| Crystal | Symmetry | Theory | Electron λ_mfp (300 K, r2SCAN) [nm] |
|---|---|---|---|
| tetragonal NbMoH₄ | P4/mmm | phonons alone in r2SCAN, at 300 K | 5.6 |
| CsScPd5Te2 | P4/mmm | phonons alone in r2SCAN, at 300 K | 6.1 |
| hexagonal TiNiBe₄ | P6̄m2 | phonons alone in r2SCAN, at 300 K | 5.3 |
| hexagonal Li₃B₂ | P6₃/mmc | phonons alone in r2SCAN, at 300 K | 13.9 |